First-principles data

Calculations on the aluminum interstitial in rhombohedral barium titanate with HSE (remark: this charge state isn't settled) yield a minimum Al–O interatomic distance in charge state +3 of 1.79 angstrom and a minimum Al–O interatomic distance in charge state +2 of 1.79 angstrom.
With r²SCAN, we obtain for the aluminum interstitial in rhombohedral lithium niobate (space group R3c, No. 161) (remark: this charge state isn't settled) a minimum Al–O interatomic distance in charge state +2 of 1.88 angstrom.
With HSE, we obtain for the aluminum interstitial in baddeleyite-type hafnium oxide (remark: this charge state isn't settled) a minimum Al–O interatomic distance in charge state +3 of 1.78 angstrom, a minimum Al–O interatomic distance in charge state +1 of 1.77 angstrom and a minimum Al–O interatomic distance in charge state -1 of 1.97 angstrom.
Calculations on a substitutional aluminum impurity at the zirconium site in ordered Hf0.5Zr0.5O2 (space group Cmmm, No. 65) with HSE yield a minimum Al–O interatomic distance in charge state +3 of 1.73 angstrom, a magnitude of the Al displacement from its lattice site for defect charge +3 of 0.57 angstrom, a minimum Al–O interatomic distance in charge state +2 of 1.79 angstrom, a magnitude of the Al displacement from its lattice site for defect charge +2 of 0.36 angstrom, a minimum Al–O interatomic distance in charge state +1 of 1.83 angstrom and a magnitude of the Al displacement from its lattice site for defect charge +1 of 0.29 angstrom.
Calculations on the aluminum interstitial in ferroelectric lithium tantalate (space group R3c, No. 161) with r²SCAN yield a minimum Al–O interatomic distance in charge state +2 of 1.83 angstrom.
With HSE, we obtain for the aluminum interstitial in alpha-quartz silica (space group P3221, No. 154) a minimum Al–O interatomic distance in charge state +3 of 1.80 angstrom, a minimum Al–O interatomic distance in charge state +1 of 1.68 angstrom and a minimum Al–O interatomic distance in charge state -1 of 1.72 angstrom.
Calculations on Al on Pb's site in PbZrO3 (space group Pbam) (on the 4h site with 8 O neighbours at a mean 2.73 Å) with r²SCAN yield a minimum Al–O interatomic distance in charge state +1 of 1.82 angstrom and a magnitude of the Al displacement from its lattice site for defect charge +1 of 0.65 angstrom.
Calculations on a substitutional aluminum impurity at the gallium site in indium gallium zinc oxide (space group R3m, No. 160) with DD-RSH-CAM yield a minimum Al–O interatomic distance in charge state +2 of 1.75 angstrom, a magnitude of the Al displacement from its lattice site for defect charge +2 of 0.32 angstrom, a minimum Al–O interatomic distance in charge state +1 of 1.81 angstrom, a magnitude of the Al displacement from its lattice site for defect charge +1 of 0.11 angstrom, a minimum Al–O interatomic distance in charge state 0 of 1.85 angstrom and a magnitude of the Al displacement from its lattice site for defect charge 0 of 0.01 angstrom.